{"compound": "ScIn(BO3)2", "space_group": "R-3", "method": "r2SCAN shifted to the HSE06 gap", "onset of direct absorption at 1 per μm [eV]": 6.31, "calculated onset above band gap [eV]": 0.33, "onset of direct absorption at 10 per μm [eV]": 6.45, "direct absorption at 589 nm [per μm]": 0.00, "efficiency of an ideal solar cell 0.5 μm thick by direct absorption [%]": 0.0}
{"compound": "triclinic RuLa6Br10", "space_group": "P-1, No. 2", "method": "r2SCAN+rVV10", "energy of formation [eV per atom]": -1.9}
{"compound": "KUO2S", "space_group": "P4mm", "method": "DFT-r2SCAN", "sizes of spin moments (with spin-orbit coupling, U) [μB]": 0.87}
{"compound": "monoclinic Pt2RhCa8", "space_group": "Cm, No. 8", "method": "DFT-r2SCAN", "mean Bader charge (Ca) [e]": 1.12, "mean Bader charge (Rh) [e]": -2.95, "mean Bader charge (Pt) [e]": -2.99}
{"compound": "Y3PdSn3", "space_group": "C2/m", "method": "DFT-r2SCAN", "energy of formation [eV per atom]": -0.9}
{"compound": "tetragonal Ir4MgLa2Ge3", "space_group": "P-4m2, No. 115", "method": "DFT-r2SCAN", "colour CIELAB (L*)": 75, "colour CIELAB (a*)": -4, "colour CIELAB (b*)": 0.00, "colour CIELAB (C*)": 4}
{"compound": "orthorhombic Ga3AuY4", "space_group": "Pmm2, No. 25", "method": "DFT-r2SCAN", "interband ε2 (3 eV)": 8.3, "interband ε2 (5 eV)": 9.8}
{"compound": "SrRhAs", "space_group": "P213", "method": "DFT-r2SCAN", "volume [Å³ per atom]": 23}
{"compound": "monoclinic CuZr2Ge2", "space_group": "C2/m, No. 12", "method": "DFT-r2SCAN", "states at the Fermi level per eV per atom of its element (Zr 4d)": 0.79, "states at the Fermi level per eV per atom of its element (Cu 3d)": 0.13, "states at the Fermi level per eV per atom of its element (Ge 4s)": 0.012, "states at the Fermi level per eV per atom of its element (Ge 4p)": 0.15}
{"compound": "CsIn2PuCl6", "space_group": "C2", "method": "r2SCAN+U", "quadrupole coupling size (In) [MHz]": 137, "highest NQR line (In) [MHz]": 22.7}
{"compound": "orthorhombic Al3Zn2Sc3", "space_group": "Cmcm, No. 63", "method": "DFT-r2SCAN", "plasma frequency [eV]": 2.72, "rms Fermi velocity [×10⁵ m/s]": 3.24, "resistivity times mean free path [×10⁻¹⁶ Ω m²]": 23.1, "lowest plasma frequency [eV]": 2.59, "highest plasma frequency [eV]": 2.80, "resistivity times mean free path along best axis [×10⁻¹⁶ Ω m²]": 22.1}
{"compound": "tetragonal ordered SrMg0.8Zn0.2", "space_group": "P4/mmm, No. 123", "method": "DFT-r2SCAN", "energy of formation [eV per atom]": -0.1}
{"compound": "triclinic C26H22Cl2IrN6", "space_group": "P-1, No. 2", "system": "193Ir Mössbauer spectroscopy", "method": "r2SCAN+rVV10", "isomer shift against Ir metal (Ir) [mm/s]": -0.56}
{"compound": "orthorhombic ZnHf3O", "space_group": "Cmcm, No. 63", "method": "DFT-r2SCAN", "interband ε2 (0.5 eV)": 35, "interband ε2 (0.75 eV)": 24, "interband ε2 (1 eV)": 21, "interband ε2 (1.25 eV)": 21, "interband ε2 (1.5 eV)": 22, "interband ε2 (2 eV)": 16}
{"compound": "PbSCl", "space_group": "C2/m", "method": "r2SCAN+rVV10", "nearest neighbours (S–S) [Å]": 2.06, "nearest neighbours (Pb–S) [Å]": 2.93, "nearest neighbours (Pb–Cl) [Å]": 2.95}
{"compound": "monoclinic CdN2H6I2", "space_group": "C2/m, No. 12", "method": "r2SCAN+rVV10 shifted to the HSE06 gap", "onset of direct absorption at 1 per μm [eV]": 4.25, "calculated onset above band gap [eV]": 0.38, "onset of direct absorption at 10 per μm [eV]": 5.05, "direct absorption at 589 nm [per μm]": 0.00, "efficiency of an ideal solar cell 0.5 μm thick by direct absorption [%]": 0.0}